First-principles data

MS2 gives Hg3S2Se (Cmc21) (remark: doubtful: it includes the strain energy of another functional's geometry) an E_f of -0.13 eV atom⁻¹.